Simulation summary

tetragonal Pd1 Pt2 Ti2(100) surface in P4/mbm, 10.9 Å thick film
functional: DFT-r2SCAN
work function Φ: 4.29 eV

tetragonal Ba1 Si2 Zn2(100) surface in I4/mmm, 8.9 Å thick film
functional: DFT-PBEsol
work function Φ: 3.24 eV